Computed values

DFT (PBEsol) gives ordered In0.5Al0.5N (space group P3m1, trigonal) (at 6 GPa) (remark: doubtful: two programs disagree under PBEsol) a c-axis phonon thermal conductivity κ_ph at T = 300 K of 79.90 W m-1 K-1.
r2SCAN+SOC gives NiSiO3 (space group R-3) a net spin moment of 0.40 Bohr magnetons per atom.
PET-OMAD-S+D3(BJ) (machine-learned potential) gives TeSe2 (space group C2, monoclinic) (-1.5% biaxial strain in the (010) plane) (remark: doubtful: it relaxed to a cell whose proportions differ from the given one's by over 8%) a cell volume per atom of 23.9 Å³/atom.
DFT (PBEsol) predicts that CaLiScIn (space group F-43m) has a theoretical bandgap of 0.00 eV.